Computed values

Crystal, Symmetry, Functional, Bulk elastic modulus [GPa], experiment
SbO₂F, I4/m, r2SCAN+rVV10, 35, -
Sc₂AlSiB₂C₂, P3m1, DFT (r2SCAN), 176, -
Na₃SbS₃, R3m, DFT (PBE), 17, -
Gd₂CuAuGe₂, Pmc2₁, DFT (r2SCAN), 91, -
Tm₂Mg₃S₅, R3̄m, DFT (PBE), 82, -
Au₃Zn, I4/mmm, DFT (r2SCAN), 147, -
Rb₅SbO₄F₂, Amm2, r2SCAN+rVV10, 29, -
MgTiV₂N₄, P3̄m1, DFT (r2SCAN), 275, -
Ti₂Ta₃Ru₅, R3̄m, DFT (PBE), 238, -
Ni2SiO4, Fd-3m, DFT (r2SCAN), 226, "bulk modulus 226 GPa (spinel, single crystal, 298 K, adiabatic)"
Na2BaSn, Fm-3m, DFT (r2SCAN), 24, -
NiMnAl2O6, R3, r2SCAN+U, 236, -